Computed values

F-43m phase of InAs with N-for-As substitution at 6.25% of the As positions (doping level 1.1×10²¹ cm⁻³), periodically repeated neutral impurity, at the pure host's r2SCAN+rVV10 lattice constants, SOC not included; DFT (r2SCAN) (remark: not checked against measurements; the doped cell's gap is inverted; the doped cell is a semimetal); ΔE_C on doping, lowest sublevel of the split edge -0.504 eV; spectral weight of the lowest CBM-derived level 84 %; change in energy on doping of the second-lowest level arising from the conduction band edge splitting 1.750 eV; spectral weight (split conduction band edge, 2nd-lowest level) 10 %
a-InGaZnO (In:Ga:Zn = 1:2:1), O atom (neighbours Ga at 1.88 Å (which has 4 O), Zn at 1.98 Å (4 O), Zn at 2.04 Å (4 O), In at 2.48 Å (6 O)), pristine, quenched model 6, 1 eV broadening, energies calibrated against the measured ZnO peak; r2SCAN with a full core hole (remark: not checked against measurements; a learned potential made the glass); O K-edge peak absorption cross section (single peak) 1.47 Mb